With r2SCAN+U, we obtain for LiAlV4O6 (C2/m) a ΔEf of -2.4 eV per atom.
With r2SCAN, we obtain for PPtSr (P63/mmc, No. 194) a ρ_calc of 7.89 g/cm3, an energy relative to competing phases of 18 meV/atom, an E_coh per atom of 4.86 eV per atom and a density of states at the Fermi level of 0.50 per eV per atom.